Formula & Symmetry & System & Theory & Remark & Result \\
\hline
Ga4NP2As & Pm & - & HSE & - & computed gap between filled and empty levels 0.067 eV \\
In4Al3P7 & R3m & neutral V_P (site 5 of 7), 42-atom host supercell & HSE & - & computed gap between filled and empty levels 0.000 eV \\
ScIn7N8 & C2/m & As substituting for N (site 1 of 4), 1 in 16 & MS1 & - & computed gap between filled and empty levels 0.000 eV \\
wolframite-type magnesium molybdate & - & Hf_Mo, 1 in every 4 substituted & DD-r2SCANH & - & computed gap between filled and empty levels 2.747 eV; net spin moment of the cell 2 μB; largest spin moment on one atom 0.824 μB \\
Sr4HfCoO8 & Cmmm & neutral V_Sr (site 2 of 2), 28-atom host supercell & HSE & - & computed gap between filled and empty levels 1.571 eV; net spin moment of the cell 4 μB; largest spin moment on one atom 1.682 μB \\
fergusonite LaNbO4 & C2/c & P substituting for O (site 2 of 2), 1 in 16 & PBE0 & - & computed gap between filled and empty levels 2.326 eV; net spin moment of the cell 1 μB; largest spin moment on one atom 0.413 μB \\
silver aluminum telluride (AgAlTe2) & I-42d & Hg_Ag, 1 in every 8 substituted & r²SCAN & - & computed gap between filled and empty levels 0.000 eV \\
In6NP5 & Pmm2 & neutral N_i, 24-atom host supercell & r2SCAN+D3(BJ) & - & computed gap between filled and empty levels 0.000 eV \\
ferrous sulfate (FeSO4) & Pmn2_1 & neutral V_O (site 2 of 3), 24-atom host supercell & GGA-PBEsol & not the ground state & computed gap between filled and empty levels 0.098 eV \\
RhTeBr & - & O_Br in a sheet, 1 in every 12 substituted & GGA-PBEsol & - & computed gap between filled and empty levels 0.398 eV \\
Cd3HgTe4 & Pmm2 & - & rev-vdW-DF2 & - & computed gap between filled and empty levels 0.157 eV \\
In2Ga5As6Sb & Cm & neutral Ga_i, 42-atom host supercell & r²SCAN & - & computed gap between filled and empty levels 0.000 eV \\